DFT results

Calculations on GdVO4 (space group P2/c) (keeping the GdTaO4 lattice) with SCAN+rVV10 yield a largest local magnetic moment (spin contribution) of 6.828 μ_B.

With HSE06, we obtain for Cs2ScCl5 (space group P4/mmm) a bulk modulus B0 of 11 GPa.